DFT results

Compound	Symmetry	Theory	Electronic DOS at the Fermi energy [per eV per atom]
Zr2WSi2	P4/mbm	r²SCAN	0.28